With DFT (PBEsol), we obtain for SnSi2O6 (space group C2) a formation energy per atom of -2.34 eV per atom.
With r2SCAN meta-GGA, we obtain for Sn<sub>2</sub>InLiO<sub>6</sub> (space group No. 25) (remark: doubtful: it includes the strain energy of another functional's geometry) a formation energy per atom of -1.71 eV per atom.
Calculations on ordered MgS<sub>0.4</sub>Se<sub>0.4</sub>Te<sub>0.2</sub> (space group No. 119) with DFT (PBE) yield a formation energy per atom of -1.22 eV per atom.
With DFT (PBE), we obtain for YLuO<sub>3</sub> (space group No. 156) a formation energy per atom of -3.58 eV per atom.
Calculations on Cd2Nb2O7 (space group Fd-3m) with TPSS (remark: doubtful: it includes the strain energy of another functional's geometry) yield a formation energy per atom of -1.98 eV per atom.
With SevenNet-0 (machine-learned potential), we obtain for TiZnTe4 (space group P2/m, no. 10) (remark: doubtful: it includes the strain energy of another functional's geometry) a formation energy per atom of -0.46 eV per atom.
With DFT (PBEsol), we obtain for Pt4Ni4Ge3V5 (space group Pm) a formation energy per atom of -0.33 eV per atom.
With DFT (PBEsol), we obtain for ordered CaMg<sub>0.5</sub>Hg<sub>0.5</sub>NI (space group No. 35) a formation energy per atom of -0.73 eV per atom.